1. Pb5CdSe3Te3 in P3m1: MACE-MPA-0 (machine-learned potential) (remark: without LO-TO splitting) highest-frequency Γ mode without LO–TO splitting 156 1/cm
2. Ge₄SeS₃ in Pm, #6, Pm order with 33% unlike pairs: DFT-HSE06 calculated energy gap 0.96 eV